r²SCAN+SOC gives PtCu [P4mm, no. 99] an electronic DOS in a window of about ±0.2 eV centered on the Fermi energy of 0.732 states/eV per atom.
DFT (PBEsol) predicts that Ti4LiCu [Cmmm] has an average volume per atom of 15 Å^3/atom.